Relaxed structures from a DFT study of interstitial Cu at the B core of the 30° Shockley partial in BP (F-43m)

They can include metastable forms and reference structures, such as a clean host or a free molecule. Learned potentials proposed many of the starting structures, and made any amorphous part.

The defect in the dipole's cell (B288CuP288, charge +1), relaxed in r2SCAN:
577
Lattice="17.1489 -15.7539 0.7958 16.2748 15.7539 -0.6512 0 0 12.8304" pbc="T T T"
B 10.005 5.54 -0.209
P 10.009 7.525 -0.237
B 22.994 8.189 -0.198
P 13.77 4.906 -0.101
P 19.333 4.911 -0.085
B 15.623 5.56 -0.082
B 21.17 5.573 -0.128
P 15.608 7.524 -0.093
P 21.154 7.526 -0.136
B 11.88 8.181 -0.15
B 17.461 8.176 -0.09
P 17.469 10.139 -0.067
P 11.901 10.157 -0.126
B 13.775 10.804 -0.071
B 19.319 10.79 -0.086
P 17.54 2.289 -0.016
B 13.816 2.942 -0.049
B 19.373 2.951 -0.042
P 13.832 12.772 -0.001
P 19.345 12.752 -0.034
B 15.7 13.431 0.018
P 10.333 -0.369 0.144
P 15.786 -0.333 0.084
B 12.125 0.312 0.073
B 17.615 0.325 0.063
B 10.366 -2.345 0.241
B 21.458 -2.282 0.215
P 23.417 -5.554 0.366
B 8.578 -5.027 0.377
P 8.58 -3.116 0.373
P 25.292 -2.868 0.437
P 6.719 -5.629 0.467
B 25.289 -4.874 0.461
B 4.908 -2.349 0.573
B 27.215 -2.251 0.743
P 4.96 -0.354 0.705
B 3.179 0.332 0.787
P 32.975 -0.336 0.929
B 31.162 0.339 0.974
P 3.366 2.309 0.958
B 5.265 2.95 1.032
P 27.372 -0.28 1.093
P 5.305 4.92 1.102
B 27.601 3.028 1.228
P 27.62 4.969 1.256
B 7.188 5.548 1.258
B 9.07 8.205 1.329
P 9.144 2.238 1.431
P 25.769 2.397 1.408
P 10.963 4.895 1.427
B 23.933 5.609 1.37
P 23.923 7.549 1.378
B 11.002 2.925 1.491
B 22.137 2.969 1.498
P 16.558 4.906 1.531
P 22.103 4.928 1.461
B 12.825 5.558 1.484
B 18.403 5.562 1.519
P 12.816 7.528 1.469
P 18.386 7.521 1.509
B 14.679 8.179 1.508
B 20.23 8.175 1.479
P 14.694 10.146 1.533
P 20.232 10.128 1.497
B 16.554 10.8 1.548
P 7.675 -0.543 1.597
B 20.398 0.334 1.636
P 14.76 2.286 1.58
P 20.312 2.298 1.56
B 16.602 2.944 1.576
P 16.599 12.765 1.607
B 18.453 13.424 1.597
B 16.829 -12.769 1.746
P 13.022 -0.344 1.711
P 18.568 -0.329 1.669
P 24.075 -0.275 1.661
B 9.384 0.29 1.715
B 14.851 0.323 1.679
P 14.974 -13.43 1.754
P 16.869 -10.806 1.805
B 18.73 -10.154 1.823
P 18.744 -8.187 1.847
B 15.035 -7.529 1.842
P 15.018 -5.57 1.831
B 16.862 -4.914 1.821
P 11.287 -2.98 1.847
P 16.816 -2.951 1.774
B 13.109 -2.307 1.787
B 18.657 -2.293 1.771
B 13.187 -10.138 1.852
P 13.19 -8.184 1.87
B 20.607 -7.536 1.889
P 20.597 -5.565 1.872
B 11.318 -4.939 1.885
B 22.458 -4.903 1.932
P 22.424 -2.93 1.864
B 24.278 -2.233 1.932
P 24.353 -8.214 2.033
B 9.497 -7.563 1.966
P 9.49 -5.622 1.973
B 7.65 -2.439 1.964
B 25.763 0.538 1.981
P 26.235 -5.557 2.105
B 5.799 -4.983 2.095
P 5.812 -3.039 2.127
B 28.118 -4.925 2.258
P 28.161 -2.951 2.329
B 6.029 0.294 2.279
B 30.063 -2.312 2.4
P 2.273 -0.342 2.374
B 0.458 0.333 2.419
P 30.251 -0.332 2.56
B 28.472 0.342 2.632
P 6.215 2.258 2.628
P 28.517 2.337 2.773
B 8.131 2.865 2.942
P 8.133 4.867 2.906
B 26.698 5.62 2.879
B 24.838 3.118 2.972
P 24.839 5.018 2.969
B 10.006 5.544 2.995
P 10.006 7.534 2.965
B 23 8.181 3.009
P 11.959 2.273 3.142
P 23.053 2.339 3.105
P 13.768 4.904 3.107
P 19.336 4.911 3.121
B 15.622 5.559 3.126
B 21.174 5.574 3.075
P 15.609 7.524 3.115
P 21.157 7.527 3.069
B 11.877 8.186 3.057
B 17.462 8.177 3.118
P 17.473 10.14 3.139
P 11.894 10.164 3.078
B 13.769 10.807 3.138
B 19.325 10.793 3.12
B 23.082 0.36 3.203
P 17.544 2.29 3.189
B 13.811 2.939 3.161
B 19.378 2.95 3.162
P 13.816 12.774 3.203
P 19.362 12.757 3.17
B 15.688 13.431 3.226
P 17.731 -13.436 3.339
P 15.801 -0.332 3.286
P 21.295 -0.315 3.273
B 12.066 0.312 3.303
B 17.631 0.327 3.264
B 14.077 -12.758 3.383
B 19.603 -12.775 3.364
P 14.103 -10.798 3.436
P 19.651 -10.81 3.428
B 15.952 -10.146 3.419
P 15.96 -8.184 3.442
B 17.813 -7.532 3.447
P 17.797 -5.568 3.434
B 14.088 -4.919 3.435
P 14.045 -2.959 3.392
P 19.602 -2.949 3.398
B 15.877 -2.296 3.365
B 21.446 -2.278 3.417
P 10.232 -0.375 3.375
B 21.525 -10.167 3.489
P 10.426 -8.198 3.545
P 21.544 -8.191 3.509
B 12.265 -7.535 3.486
P 12.252 -5.582 3.477
B 19.649 -4.914 3.454
B 10.351 -2.331 3.453
B 23.415 -7.541 3.601
P 23.418 -5.552 3.568
B 8.554 -4.963 3.59
P 8.54 -3.002 3.589
P 25.302 -2.874 3.597
P 6.718 -5.624 3.676
B 25.292 -4.873 3.657
B 4.941 -2.351 3.778
B 27.234 -2.263 3.921
P 5.081 -0.373 3.886
B 25.799 0.536 3.869
B 3.252 0.322 3.966
P 27.479 -0.294 4.177
P 32.953 -0.335 4.154
B 31.136 0.338 4.199
P 3.378 2.303 4.157
B 5.272 2.942 4.229
P 5.309 4.917 4.305
B 27.615 3.037 4.4
P 25.794 2.394 4.47
P 27.625 4.974 4.452
B 7.19 5.547 4.463
B 9.068 8.207 4.535
P 9.118 2.229 4.647
P 10.957 4.892 4.635
B 23.931 5.612 4.603
P 23.923 7.551 4.603
P 24.172 -0.261 4.742
B 10.989 2.918 4.7
B 22.127 2.984 4.707
P 16.559 4.906 4.737
P 22.098 4.936 4.674
B 12.822 5.555 4.691
B 18.403 5.561 4.725
P 12.814 7.526 4.674
P 18.385 7.52 4.716
B 14.678 8.178 4.714
B 20.23 8.172 4.687
P 14.694 10.145 4.737
P 20.229 10.125 4.707
P 14.763 2.286 4.784
P 20.305 2.302 4.774
B 16.604 2.944 4.782
B 16.556 10.799 4.753
P 16.6 12.765 4.808
B 18.458 13.424 4.798
P 13.04 -0.343 4.9
P 18.552 -0.328 4.89
B 14.862 0.323 4.873
B 20.372 0.337 4.859
P 14.968 -13.43 4.965
B 16.825 -12.768 4.958
P 16.868 -10.805 5.014
B 18.728 -10.152 5.032
P 15.018 -5.57 5.04
B 16.861 -4.914 5.029
P 11.291 -2.981 5.047
P 16.812 -2.951 4.981
B 13.113 -2.306 4.989
B 18.649 -2.292 4.976
B 9.275 0.278 4.984
B 13.19 -10.135 5.056
P 13.192 -8.182 5.077
P 18.744 -8.185 5.055
B 15.035 -7.528 5.05
B 20.607 -7.534 5.096
P 20.598 -5.562 5.077
B 11.321 -4.94 5.087
B 22.462 -4.898 5.133
P 22.425 -2.922 5.057
B 24.286 -2.219 5.075
P 24.352 -8.214 5.238
B 9.498 -7.564 5.163
P 9.492 -5.623 5.162
P 26.23 -5.554 5.308
B 5.794 -4.987 5.307
B 7.624 -2.432 5.262
P 5.799 -3.046 5.353
B 28.111 -4.921 5.469
P 28.153 -2.944 5.531
B 30.048 -2.306 5.612
P 2.3 -0.343 5.559
B 0.483 0.333 5.608
B 5.914 0.312 5.552
P 7.614 -0.539 5.665
P 30.178 -0.321 5.786
B 28.348 0.382 5.829
P 6.19 2.27 5.85
P 28.479 2.353 5.977
P 8.128 4.871 6.115
B 26.705 5.61 6.085
B 8.121 2.874 6.154
B 24.898 2.967 6.167
P 24.872 4.941 6.171
B 10.004 5.544 6.202
P 10.006 7.532 6.171
B 22.994 8.189 6.218
B 23.183 0.399 6.34
P 11.969 2.275 6.344
P 23.067 2.34 6.294
P 13.77 4.906 6.314
P 19.332 4.911 6.33
B 15.623 5.56 6.334
B 21.169 5.574 6.286
P 15.608 7.524 6.322
P 21.154 7.527 6.279
B 11.879 8.183 6.262
B 17.461 8.176 6.325
P 17.469 10.139 6.348
P 11.899 10.158 6.28
B 13.773 10.806 6.342
B 19.319 10.79 6.329
P 17.539 2.29 6.399
B 13.816 2.942 6.366
B 19.372 2.952 6.372
P 13.825 12.773 6.404
P 19.345 12.752 6.381
B 15.697 13.432 6.428
P 17.739 -13.436 6.541
P 15.786 -0.333 6.499
P 21.35 -0.311 6.453
B 12.125 0.312 6.489
B 17.614 0.326 6.477
B 14.061 -12.761 6.592
B 19.61 -12.778 6.566
P 14.098 -10.799 6.644
P 19.654 -10.812 6.633
B 15.95 -10.148 6.627
P 15.96 -8.185 6.649
P 17.799 -5.567 6.641
B 14.085 -4.919 6.644
P 14.042 -2.958 6.601
P 19.597 -2.945 6.598
B 15.875 -2.297 6.575
B 21.44 -2.278 6.61
P 10.333 -0.369 6.56
B 21.527 -10.171 6.694
P 21.543 -8.194 6.715
B 12.264 -7.537 6.694
B 17.813 -7.532 6.654
P 12.247 -5.582 6.686
B 19.652 -4.912 6.66
B 10.366 -2.345 6.657
P 10.422 -8.196 6.753
B 23.413 -7.544 6.808
P 23.41 -5.555 6.775
B 8.578 -5.027 6.792
P 8.58 -3.116 6.789
P 25.258 -2.882 6.757
P 6.72 -5.629 6.883
B 25.281 -4.879 6.866
B 4.907 -2.349 6.988
B 27.24 -2.254 7.138
P 4.959 -0.354 7.12
B 3.178 0.332 7.203
P 32.973 -0.335 7.341
B 31.159 0.341 7.383
P 3.365 2.309 7.373
B 5.265 2.95 7.447
P 27.437 -0.235 7.468
P 5.305 4.92 7.517
B 27.608 3.028 7.639
P 27.622 4.971 7.669
B 7.187 5.548 7.672
B 9.07 8.204 7.741
P 9.144 2.238 7.846
P 25.771 2.422 7.82
P 10.962 4.898 7.84
B 23.933 5.609 7.787
P 23.923 7.549 7.794
B 11.001 2.926 7.905
B 22.135 2.971 7.914
P 16.558 4.906 7.946
P 22.102 4.93 7.878
B 12.824 5.558 7.898
B 18.403 5.561 7.935
P 12.815 7.529 7.883
P 18.386 7.521 7.925
B 14.678 8.18 7.922
B 20.231 8.174 7.895
P 14.693 10.148 7.946
P 20.232 10.128 7.913
P 7.675 -0.543 8.013
P 23.992 -0.213 8.012
P 14.76 2.286 7.995
P 20.31 2.3 7.976
B 16.603 2.944 7.992
B 16.554 10.8 7.962
P 16.596 12.766 8.02
B 18.451 13.425 8.011
P 13.023 -0.344 8.127
P 18.566 -0.328 8.084
B 9.384 0.29 8.13
B 14.852 0.323 8.095
B 20.395 0.337 8.051
P 14.973 -13.429 8.167
B 16.829 -12.769 8.161
P 16.869 -10.805 8.22
B 18.73 -10.155 8.238
P 15.018 -5.57 8.247
B 16.863 -4.914 8.236
P 16.817 -2.951 8.19
B 13.11 -2.307 8.203
B 18.658 -2.292 8.185
B 24.135 -2.194 8.165
B 13.189 -10.137 8.267
P 13.191 -8.183 8.285
P 18.743 -8.188 8.262
B 15.035 -7.529 8.257
B 20.605 -7.539 8.304
P 20.594 -5.569 8.287
B 11.319 -4.939 8.3
B 22.456 -4.909 8.345
P 11.287 -2.98 8.262
P 22.371 -2.938 8.267
P 24.351 -8.215 8.446
B 9.497 -7.564 8.382
P 9.49 -5.622 8.389
B 7.65 -2.439 8.38
B 25.742 0.572 8.357
P 26.237 -5.559 8.515
B 5.799 -4.983 8.51
P 5.812 -3.039 8.543
B 28.123 -4.937 8.672
P 28.196 -2.97 8.749
B 6.029 0.294 8.694
B 30.08 -2.308 8.817
Cu 25.918 -1.465 8.824
P 2.27 -0.342 8.789
B 0.454 0.333 8.835
P 30.259 -0.327 8.977
P 6.215 2.258 9.043
B 28.485 0.359 9.056
P 28.524 2.348 9.193
P 8.132 4.867 9.321
B 26.7 5.617 9.296
B 8.131 2.865 9.357
B 24.836 3.117 9.393
P 24.84 5.019 9.387
B 10.006 5.543 9.409
P 10.007 7.532 9.382
B 23 8.181 9.426
P 23.05 2.342 9.526
P 13.767 4.905 9.522
P 19.337 4.91 9.538
B 15.622 5.559 9.541
B 21.176 5.571 9.495
P 15.608 7.524 9.529
P 21.157 7.526 9.486
B 11.879 8.183 9.473
B 17.462 8.177 9.533
P 11.899 10.16 9.498
B 19.324 10.793 9.535
B 23.079 0.361 9.629
P 11.959 2.274 9.556
P 17.545 2.289 9.606
B 13.811 2.939 9.576
B 19.38 2.949 9.58
P 17.472 10.141 9.554
B 13.772 10.806 9.554
P 13.822 12.774 9.625
P 19.361 12.757 9.585
B 15.691 13.432 9.643
P 15.803 -0.332 9.703
P 21.291 -0.313 9.693
B 12.066 0.312 9.718
B 17.634 0.326 9.682
P 17.73 -13.437 9.754
B 14.083 -12.754 9.799
B 19.602 -12.777 9.779
P 19.65 -10.812 9.844
B 15.954 -10.145 9.835
P 14.047 -2.959 9.808
P 19.601 -2.949 9.818
B 15.88 -2.296 9.782
B 21.445 -2.276 9.843
P 10.232 -0.375 9.79
P 14.106 -10.795 9.852
B 21.524 -10.17 9.905
P 15.961 -8.184 9.857
P 21.541 -8.196 9.925
B 12.266 -7.536 9.901
B 17.813 -7.532 9.862
P 12.252 -5.583 9.893
P 17.797 -5.568 9.85
B 14.089 -4.919 9.851
B 19.65 -4.914 9.872
B 10.351 -2.331 9.868
P 10.427 -8.199 9.961
B 23.412 -7.55 10.018
P 23.411 -5.565 9.989
B 8.553 -4.963 10.006
P 8.54 -3.002 10.004
P 6.718 -5.624 10.092
B 25.301 -4.943 10.095
P 25.332 -2.997 10.197
B 4.94 -2.351 10.193
P 5.08 -0.373 10.301
B 25.805 0.515 10.307
B 27.3 -2.287 10.39
B 3.25 0.322 10.381
P 27.514 -0.279 10.634
P 32.952 -0.335 10.573
B 31.134 0.339 10.623
P 3.378 2.303 10.572
B 5.272 2.941 10.644
P 5.309 4.915 10.72
B 27.616 3.029 10.823
P 25.791 2.391 10.888
P 27.624 4.97 10.871
B 7.19 5.544 10.879
B 23.932 5.61 11.021
P 23.923 7.55 11.018
B 9.074 8.191 10.961
P 9.118 2.228 11.062
B 10.989 2.917 11.114
B 22.132 2.972 11.136
P 10.957 4.892 11.05
P 22.101 4.93 11.095
B 12.822 5.554 11.107
B 18.403 5.561 11.141
P 12.815 7.525 11.091
P 18.385 7.52 11.131
B 14.679 8.178 11.13
B 20.229 8.172 11.102
P 20.229 10.125 11.122
P 24.175 -0.282 11.177
P 14.763 2.286 11.2
P 20.308 2.299 11.193
B 16.604 2.944 11.197
P 16.559 4.906 11.153
P 14.695 10.145 11.154
B 16.556 10.799 11.169
P 16.602 12.764 11.226
B 18.458 13.424 11.214
P 13.04 -0.343 11.315
P 18.558 -0.329 11.31
B 14.862 0.323 11.289
B 20.382 0.334 11.286
P 14.968 -13.429 11.384
B 16.825 -12.769 11.375
P 16.867 -10.805 11.43
B 18.728 -10.153 11.448
B 16.862 -4.914 11.445
P 16.815 -2.952 11.4
B 13.113 -2.306 11.404
B 18.655 -2.293 11.399
B 9.274 0.278 11.399
B 13.19 -10.137 11.473
P 13.191 -8.183 11.493
P 18.744 -8.186 11.471
B 15.035 -7.529 11.466
B 20.607 -7.535 11.513
P 15.018 -5.57 11.456
P 20.599 -5.564 11.495
B 11.321 -4.94 11.502
P 11.291 -2.981 11.462
P 22.427 -2.927 11.49
B 9.498 -7.565 11.579
P 9.492 -5.624 11.577
B 22.463 -4.903 11.556
B 24.289 -2.237 11.585
P 24.353 -8.219 11.657
P 26.241 -5.58 11.748
B 5.794 -4.987 11.722
B 7.623 -2.432 11.676
P 5.798 -3.046 11.768
B 28.119 -4.927 11.891
P 28.182 -2.949 11.994
B 30.064 -2.307 12.043
P 2.3 -0.343 11.975
B 0.484 0.333 12.025
B 5.914 0.312 11.967
P 7.614 -0.539 12.08
P 30.175 -0.321 12.218
B 28.338 0.375 12.31
P 6.19 2.27 12.265
P 28.476 2.347 12.408
P 8.128 4.869 12.532
B 26.704 5.608 12.502
B 8.121 2.873 12.57
B 24.899 2.962 12.59
P 24.872 4.936 12.587
P 23.079 2.314 12.724
B 23.219 0.357 12.809
P 11.969 2.275 12.759
P 21.369 -0.319 12.88
P 17.74 -13.437 12.958
B 14.058 -12.763 13.011
B 19.61 -12.778 12.982
P 19.654 -10.812 13.049
B 15.949 -10.148 13.043
P 14.041 -2.958 13.016
P 19.608 -2.946 13.023
B 15.874 -2.297 12.991
P 14.097 -10.8 13.061
B 21.527 -10.171 13.11
P 15.96 -8.185 13.065
P 21.545 -8.194 13.132
B 12.263 -7.538 13.109
B 17.813 -7.532 13.07
P 12.247 -5.583 13.101
P 17.799 -5.567 13.057
B 14.084 -4.919 13.059
B 19.653 -4.912 13.078
P 10.421 -8.198 13.169
B 23.416 -7.543 13.225
